* ordered InTe0.5S0.5 in P2_1/m: DFT-LDA (remark: doubtful: the gap is so narrow that the bands may be inverted) hole mass (harmonic mean over directions) 0.230 m_e
* SnSiO4 in C2: DFT (PBEsol) (remark: doubtful) hole mass (harmonic mean over directions) 8.359 m_e
* hafnium germanate in P-42_1m, +2.4% biaxial strain in the (001) plane, other dimensions held: DFT (PBEsol) hole mass (harmonic mean over directions) 1.963 m_e, energy relative to the unstrained cell 16.04 meV/atom, mean in-plane stress, positive in tension 9.668 GPa
* tetragonal tungsten(VI) oxide in P4/nmm, -1% biaxial strain in the (001) plane: DFT (PBE) (remark: doubtful) hole mass (harmonic mean over directions) 1.569 m_e
* LiGaS2 in R3m: optB88-vdW hole mass (harmonic mean over directions) 0.782 m_e
* Pb5CdS6 in C2/m: LAK hole mass (harmonic mean over directions) 0.428 m_e
* ordered In0.5Al0.5P in P3m1: DFT (PBE) hole mass (harmonic mean over directions) 0.291 m_e
* tetragonal STO in I4/mcm, -3% biaxial strain in the (001) plane: DFT-LDA hole mass (harmonic mean over directions) 4.375 m_e, energy relative to the unstrained cell 24.68 meV/atom, mean in-plane stress, positive in tension -11.80 GPa
* Pb2HfTiO6 in P4mm: DFT (PBE) hole mass (harmonic mean over directions) 0.561 m_e
* Pb4ZnSe5 in I4/mmm: DFT-LDA (remark: doubtful: the gap is so narrow that the bands may be inverted) hole mass (harmonic mean over directions) 0.294 m_e
* MgSiO3 in C2/m, +1.5% biaxial strain in the (001) plane: DFT (PBE) hole mass (harmonic mean over directions) 2.734 m_e
* BaSrHf2O6 in P4/mmm: DFT (r2SCAN) (remark: doubtful) hole mass (harmonic mean over directions) 1.256 m_e
* BaSrHfZrO6 in R-3m: DFT (PBEsol) (remark: doubtful) hole mass (harmonic mean over directions) 1.189 m_e
* CuGaSiO4 in Cc, +3% biaxial strain in the (001) plane, other dimensions held: optB88-vdW hole mass (harmonic mean over directions) 2.891 m_e
* Sc2AlN3 in C2/m: DFT (PBE) hole mass (harmonic mean over directions) 0.448 m_e, energy relative to the Immm order -8.169 meV/atom
* inverse spinel magnesium orthostannate in Imma, +1.5% shear strain between [010] and [001]: LAK (remark: doubtful) hole mass (harmonic mean over directions) 2.211 m_e